When Na₃LuSnO₅ [C2/m] (gap: HSE06, wavelength: 589, thickness: 500) is calculated with an independent-particle absorption spectrum (r2SCAN, shifted to HSE06's gap), the νd is 38.3. We ran GGA-PBEsol on PtO₂ (platinum(IV) oxide) [R-3m] (compare: structure) and found that its V_PBEsol is 12.74 A^3/atom and its PBEsol formation energy is -0.536 eV atom⁻¹. In the lab, PtO2 (phase not stated) shows a formation enthalpy of -0.464 eV/atom (298 K). We ran HSEsol on K₂S₂ (potassium disulfide) [P6₃/mmc] and found that its calculated bandgap is 2.64 eV. We ran HSE06 hybrid DFT on wolframite indium tantalate [P2/c] and found that its formation energy per atom is -2.45 eV atom⁻¹.